Calculated properties

formula	space group	case	method	remark	result
rhombohedral NaN3	-	O_N (4-fold site), 1 of 39 replaced	AM05	-	M_tot per cell 1 Bohr magnetons; largest local spin magnetic moment μ_spin 0.327 Bohr magnetons
Mg3SSe2	Immm	(100) surface plane, 9.5 Å thin film	HISS	-	theoretical E_g 2.33 eV
Sc2ZrAl6	P6/mmm	Hf_Zr, 1 of 6 replaced	r2SCAN	-	lattice parameter a 7.692 Å; unit-cell parameter c 3.174 Å; avg. dopant–NN distance (14 neighbors) 3.025 Å; volume change per atom -0.192 %
InGaSe2	Imm2	-	SevenNet-l3i5+D3(BJ) (machine-learned potential)	-	VRH shear modulus G 12.14 GPa; E_Hill 31.89 GPa; Voigt-Reuss-Hill Poisson ratio ν_VRH 0.313
La2Pd4As3P	P-4m2	-	HSE06	-	average DOS within approximately ±0.4 eV of the Fermi level 0.273 states/eV per atom
Mg3In	P63/mmc	Mg_In^{0}, supercell of 24 atoms, under indium-rich conditions	PBEsol+SOC	doubtful: it includes the strain energy of another functional's geometry	E_form 0.61 eV
Nb4AlB	P4/mcc	N_i^{0}, cell size N_atoms = 24	LDA	-	average DOS within approximately ±0.4 eV of the Fermi level 0.536 states/eV per atom
BaCa2Mg	P4/mmm	(110) surface plane, 5.5 Å thin film	WC	doubtful: it includes the strain energy of another functional's geometry	surface energy γ 0.46 J/m^2